Computed values

- diamond (C), Pd<sub>C</sub> defect, charge +1, spin 1/2, about C3v symmetry, nucleus: C with 4 C at 1.52 to 1.55 Å, 5.44 Å from the atom with the most spin, mean of 3 alike: DD-PBE0 on HSE06 geometries A<sub>iso</sub>(¹³C) 7.20 MHz, axial component b of the carbon-13 hyperfine tensor (A∥ = a + 2b) 1.01 MHz, spin-up minus spin-down electron count in the atom's Voronoi cell 0.007 electrons
- 4H-SiC, vanadium dopant on a Si site complexed with H in an interstitial position, 4H polytype, charge +1, spin 1/2, on the quasi-cubic site of Si, about C1 symmetry, nucleus: C with 4 Si at 1.85 to 1.89 Å, 3.95 Å from the atom with the most spin: PBEsol on HSE06 geometries A<sub>iso</sub>(¹³C) 12.0 MHz, axial component b of the carbon-13 hyperfine tensor (A∥ = a + 2b) 1.42 MHz, spin-up minus spin-down electron count in the atom's Voronoi cell 0.013 electrons